With r²SCAN, we obtain for C7H4Br2O [P2_1/m] (biaxially strained by -1.5% in the (010) plane) a calculated minimum direct energy gap of 2.392 eV.

Calculations on Bi2CsO5Rb [P1] with DD-r2SCANH yield a calculated minimum direct energy gap of 2.934 eV.

With Hartree-Fock, we obtain for O7P4Se [P-1] (at 8 GPa) a calculated minimum direct energy gap of 10.77 eV.

With HSE, we obtain for ordered Cd0.375Zn0.625S0.5Se0.5 [P3m1] a calculated minimum direct energy gap of 1.755 eV and a harmonic mean of the directional hole effective masses of 0.444 m_e.

Calculations on an ultrathin sheet of ordered BiOCl0.5Br0.5 with HSE yield a calculated minimum direct energy gap of 4.107 eV.

With HSE03, we obtain for In3N6Sc2Y [P3m1] a calculated minimum direct energy gap of 2.395 eV and a harmonic mean of the directional hole effective masses of 0.442 m_e.

With r²SCAN, we obtain for elpasolite Cs2F6GaK (uniaxial [001] strain of +3%) a calculated minimum direct energy gap of 7.196 eV.

Calculations on AuGaS2 [I-42d] with HSE yield a calculated minimum direct energy gap of 1.046 eV and a harmonic mean of the directional hole effective masses of 0.363 m_e.

With HSE, we obtain for N2SrZr [I-42d] (at 6 GPa) a calculated minimum direct energy gap of 3.753 eV and a harmonic mean of the directional hole effective masses of 0.943 m_e.

Calculations on NS2 [P4_2nm] (at 2 GPa) with r2SCAN+D3(BJ) yield a calculated minimum direct energy gap of 1.527 eV.

With HSE06@PBE, we obtain for W3MoSe6Te2 [Pmm2] (+2.25% shear strain between [010] and [001]) a calculated minimum direct energy gap of 1.325 eV.

Calculations on BeCd2HgMg2S6 [Pm] with SCAN yield a calculated minimum direct energy gap of 2.030 eV.

With HSE06+D3(BJ), we obtain for Bi4As4Se8TeS3 [Pm] a calculated minimum direct energy gap of 0.602 eV.

Calculations on ordered ZrSnS2.5Se1.5 [P3m1] (at 4 GPa) with TPSSh yield a calculated minimum direct energy gap of 1.768 eV.

With TASK, we obtain for Mg2O6SbY [R3] (under +1.2% shear between [0001] and [1-100]) a calculated minimum direct energy gap of 5.684 eV.

Calculations on GeS2 [P42/nmc] with rVV10 yield a calculated minimum direct energy gap of 0.908 eV.